Crystal; Space group; Case; Method; Result
Y2ZnIn; Amm2; -; r²SCAN; "DOS within ~0.2 eV of E_F 0.863 states/eV per atom; Fermi-surface average of v_F 3.153 10⁵ m/s; polarization-averaged intraband plasma energy 3.289 eV; orientation-averaged ρλ product 19.28 10⁻¹⁶ Ω m²"
MoN2F4; P-1; pressure: 1 GPa; PBEsol+SOC; "highest spin magnetic moment among all atomic sites 1.699 μ_B; magnitude of the largest atomic orbital magnetic moment 0.176 μ_B"
LiNbIrGa; F-43m; -; GGA-PBEsol; ΔH_f -0.59 eV per atom
Ge2STe2Se; Cm; -; rVV10; ΔH_f -0.08 eV per atom
Mg2PbSiBi4; I-4; -; PET-OMat-S (machine-learned potential); cell volume per atom 37.5 Å^3/atom
CuPt-ordered Ga2AsSb; -; -; r²SCAN; "frequency of the lowest Γ-point optical mode (negative values denote imaginary frequencies) 53.38 cm-1; mean phonon thermal conductivity κ_ph at a temperature of 300 K 23.81 W/m·K; in-plane (⊥ c) lattice thermal conductivity at room temperature 24.68 W/m·K; lattice thermal conductivity in the c direction at room temperature 22.09 W/m·K; lattice thermal conductivity (κ_xx + κ_yy + κ_zz)/3 at room temperature with one isotope per element 24.35 W/m·K"
Rh2Zr3Cd; Fmmm; -; HSE; computed E_g 0.00 eV
Cu4AlGaS6; Cm; +1.2% biaxial strain in the (001) plane; HSE; computed E_g 0.00 eV